First-principles data

At the r2SCAN meta-GGA level, BiRu2O6 (P-31m) shows a max. atomic moment of 1.29 Bohr magnetons, a saturation magnetization of 0.00 T and an energy by which FM order is favored over the best competing order of -39 meV per magnetic atom.
At the r2SCAN meta-GGA level, Au5Tl (P6/mmm) shows a volume per atom of 21.0 Å³ per atom.